First-principles data

When MgGaON (space group Pca21) is calculated with r2SCAN shifted to the HSE06 gap, the refractive index at 589 nm (along a) is 2.00, the refractive index at 589 nm (along b) is 1.97 and the refractive index at 589 nm (along c) is 2.03. We ran r2SCAN shifted to the HSE06 gap with spin–orbit coupling on monoclinic Rb2Bi2S3F2 (space group C2/m) and found that its refractive index at 589 nm (at 13° from c) is 2.39, its refractive index at 589 nm (at 21° from a) is 3.69 and its refractive index at 589 nm (along b) is 4.28.